Formula	Symmetry	Case	Functional	Remark	Result
trigonal CaAlSiH	#156	ε_biax = -2% in the (0001) plane	PBEsol+D3	doubtful: the gap is so narrow that the bands may be inverted	mean electron effective mass 0.38 m_e
tetragonal RhPtAl2	#123	-	PBEsol	without LO-TO splitting	highest zone-center phonon frequency 390 cm-1